{"compound": "amorphous InGaZnO4", "system": "O atom (bonded to 3 Ga at 1.86 to 2.00 Å), defect-free, quenched sample 4", "method": "HSE06 on r²SCAN geometries", "remark": "such values missed their lab check; a learned potential made the glass", "quadrupole coupling C_Q of ¹⁷O [MHz]": 3.67}